Computed values

According to LDA on r2SCAN+rVV10 geometries, a shorted capacitor of polar (Pca21) Hf0.5Zr0.5O2 (001) between Mo(110) electrodes (8 cation planes thick, ordered alloy, bcc Mo strained to fit the film, abrupt single-domain model, polarization counted from cubic fluorite, with Pt in place of the metal of the electrode's first plane at its top interface, at the top electrode) (remark: the same calculation in r2SCAN+rVV10 missed its lab check; an electrode reconstructed; includes any change in the interface's bonding) has an electron barrier with polarization pointing away from the electrode minus that with it pointing toward the electrode of -0.92 eV.

According to TASK on r2SCAN+rVV10 geometries, a short-circuited Pt(111)/Hf0.5Zr0.5O2(111)/Pt(111) capacitor with the film in the ferroelectric Pca2_1 phase (6 cation planes thick, ordered alloy, fcc Pt strained to fit the film, abrupt single-domain model, polarization counted from cubic fluorite, with 1/2 N added for each outermost cation at its top interface, at the top electrode) (remark: the same calculation in r2SCAN+rVV10 missed its lab check; an electrode reconstructed; includes any change in the interface's bonding) has an electron barrier with polarization pointing away from the electrode minus that with it pointing toward the electrode of 0.86 eV.

At the r2SCAN+rVV10 level, a ferroelectric Pca2_1 HfO2(001) film sandwiched between Ti-terminated TiN(111) electrodes under short-circuit conditions (8 cation planes thick, rock-salt TiN strained to fit the film, abrupt single-domain model, polarization counted from cubic fluorite, with 1/2 F added for each outermost cation at its top interface, at the top electrode) (remark: this method missed its lab check; includes any change in the interface's bonding) shows an electron barrier with polarization pointing away from the electrode minus that with it pointing toward the electrode of 0.54 eV and a λ_eff of the electrode/film interface of 0.045 Å.

At the r2SCAN+rVV10 level, a shorted thin-film capacitor of wurtzite-structured Al0.67Sc0.33N(0001) with Ti-terminated TiN(111) as top and bottom electrodes (8 cation planes thick, ordered alloy with zigzag chains of the rarer cation, rock-salt TiN strained to fit the film, abrupt single-domain model, with 1/3 N removed and 1/3 O added for each outermost cation at its top interface, at the bottom electrode) (remark: this method missed its lab check; the electrode is strained by up to 5.6%; includes any change in the interface's bonding) shows an electron barrier with polarization pointing away from the electrode minus that with it pointing toward the electrode of -1.17 eV and a λ_eff of the electrode/film interface of -0.046 Å.

According to RPBE on r2SCAN+rVV10 geometries, a short-circuited metal-ferroelectric-metal capacitor with (001)-oriented Pca21 Hf0.5Zr0.5O2 and RuAl(110) electrodes (8 cation planes thick, ordered alloy, CsCl-type RuAl strained to fit the film, abrupt single-domain model, polarization counted from cubic fluorite, with 1/2 H added for each outermost cation at its top interface, at the bottom electrode) (remark: the same calculation in r2SCAN+rVV10 missed its lab check; includes any change in the interface's bonding) has an electron barrier with polarization pointing away from the electrode minus that with it pointing toward the electrode of -0.08 eV.

At the r2SCAN+rVV10 level, a short-circuited metal-ferroelectric-metal capacitor with (001)-oriented Pca21 ZrO2 and RuAl(110) electrodes (8 cation planes thick, CsCl-type RuAl strained to fit the film, abrupt single-domain model, polarization counted from cubic fluorite) (remark: this method missed its lab check; includes any change in the interface's bonding) shows an electron barrier with polarization pointing away from the electrode minus that with it pointing toward the electrode of -0.40 eV and a λ_eff of the electrode/film interface of -0.030 Å.

According to LDA on r2SCAN+rVV10 geometries, a shorted MIM capacitor with a wurtzite Al0.67Sc0.33N(0001) dielectric and Mo(110) electrodes (8 cation planes thick, ordered alloy with zigzag chains of the rarer cation, bcc Mo strained to fit the film, single domain, with Ga in place of all the outermost cations at its top interface, at the bottom electrode) (remark: the same calculation in r2SCAN+rVV10 missed its lab check; an interface reacted; includes any change in the interface's bonding) has an electron barrier with polarization pointing away from the electrode minus that with it pointing toward the electrode of -0.50 eV.

At the RPBE on r2SCAN+rVV10 geometries level, a shorted thin-film capacitor of wurtzite-structured ZnO(0001) with N-terminated VN(111) as top and bottom electrodes (8 cation planes thick, rock-salt VN strained to fit the film, abrupt single-domain model) (remark: the same calculation in r2SCAN+rVV10 missed its lab check; an electrode reconstructed; a band edge is near the Fermi level in r2SCAN+rVV10, so carriers may spill into the film; includes any change in the interface's bonding) shows an electron barrier with polarization pointing away from the electrode minus that with it pointing toward the electrode of 0.71 eV.

According to TASK on r2SCAN+rVV10 geometries, a ferroelectric Pca2_1 Hf0.5Zr0.5O2(001) film sandwiched between Ti-terminated TiN(111) electrodes under short-circuit conditions (8 cation planes thick, ordered alloy, rock-salt TiN strained to fit the film, abrupt single-domain model, polarization counted from cubic fluorite, with 1/2 O removed for each outermost cation at its top interface, at the bottom electrode) (remark: the same calculation in r2SCAN+rVV10 missed its lab check; includes any change in the interface's bonding) has an electron barrier with polarization pointing away from the electrode minus that with it pointing toward the electrode of 0.66 eV.

According to RPBE on r2SCAN+rVV10 geometries, a shorted FeCAP made of (111)-oriented Pca21 ZrO2 and Ru(0001) electrodes (6 cation planes thick, hcp Ru strained to fit the film, abrupt single-domain model, polarization counted from cubic fluorite, with 1/2 O added and 1/2 H added for each outermost cation at its top interface, at the bottom electrode) (remark: the same calculation in r2SCAN+rVV10 missed its lab check; includes any change in the interface's bonding) has an electron barrier with polarization pointing away from the electrode minus that with it pointing toward the electrode of -0.18 eV.

At the r2SCAN+rVV10 level, a short-circuited ZrB2(0001)/Al0.75Y0.25N(0001)/ZrB2(0001) capacitor with a wurtzite film and B-terminated electrodes (8 cation planes thick, ordered alloy with zigzag chains of the rarer cation, AlB2-type ZrB2 strained to fit the film, abrupt single-domain model) (remark: this method missed its lab check; the electrode is strained by up to 5.6%; includes any change in the interface's bonding) shows an electron barrier with polarization pointing away from the electrode minus that with it pointing toward the electrode of -1.05 eV and a λ_eff of the electrode/film interface of -0.038 Å.

At the RPBE on r2SCAN+rVV10 geometries level, tetragonal (P4mm) PbTiO3(001) sandwiched between short-circuited Pt(001) electrodes (17 cation planes thick, ending in PbO, fcc Pt strained to fit the film, abrupt single-domain model, with Ba in place of all the outermost cations at its top interface, at the bottom electrode) (remark: the same calculation in r2SCAN+rVV10 missed its lab check; carriers spilled into the film in r2SCAN+rVV10, so barriers and fields reflect a pinned band edge, not the interface; includes any change in the interface's bonding) shows an electron barrier with polarization pointing away from the electrode minus that with it pointing toward the electrode of 0.24 eV.

According to PBEsol on r2SCAN+rVV10 geometries, a shorted capacitor of polar (Pca21) Hf0.5Zr0.5O2 (001) between W(110) electrodes (8 cation planes thick, ordered alloy, bcc W strained to fit the film, abrupt single-domain model, polarization counted from cubic fluorite, with 1/2 O removed and 1/2 N added for each outermost cation at its top interface, at the bottom electrode) (remark: the same calculation in r2SCAN+rVV10 missed its lab check; includes any change in the interface's bonding) has an electron barrier with polarization pointing away from the electrode minus that with it pointing toward the electrode of -0.52 eV.

At the RPBE on r2SCAN+rVV10 geometries level, a ferroelectric Pca2_1 Hf0.5Zr0.5O2(001) film sandwiched between O-terminated RuO2(100) electrodes under short-circuit conditions (8 cation planes thick, ordered alloy, rutile RuO2 strained to fit the film, abrupt single-domain model, polarization counted from cubic fluorite, with 1/2 N added for each outermost cation at its top interface, at the bottom electrode) (remark: the same calculation in r2SCAN+rVV10 missed its lab check; sensitive to spin; includes any change in the interface's bonding) shows an electron barrier with polarization pointing away from the electrode minus that with it pointing toward the electrode of 1.50 eV.

At the LDA on r2SCAN+rVV10 geometries level, tetragonal (P4mm) PbTiO3(001) sandwiched between short-circuited Cu(001) electrodes (17 cation planes thick, ending in TiO2, fcc Cu strained to fit the film, abrupt single-domain model) (remark: the same calculation in r2SCAN+rVV10 missed its lab check; the electrode is strained by up to 8.7%; carriers spilled into the film in r2SCAN+rVV10, so barriers and fields reflect a pinned band edge, not the interface; includes any change in the interface's bonding) shows an electron barrier with polarization pointing away from the electrode minus that with it pointing toward the electrode of 0.87 eV.

According to PBEsol with a finer k-mesh on r2SCAN+rVV10 geometries, a ferroelectric Pca2_1 ZrO2(001) film sandwiched between Ti-terminated TiN(111) electrodes under short-circuit conditions (8 cation planes thick, rock-salt TiN strained to fit the film, abrupt single-domain model, polarization counted from cubic fluorite, with 1/2 N added for each outermost cation at its top interface, at the bottom electrode) (remark: the same calculation in r2SCAN+rVV10 missed its lab check; a band edge is near the Fermi level in r2SCAN+rVV10, so carriers may spill into the film; electrons in the film probably pin an interface's barrier; includes any change in the interface's bonding) has an electron barrier with polarization pointing away from the electrode minus that with it pointing toward the electrode of 0.53 eV.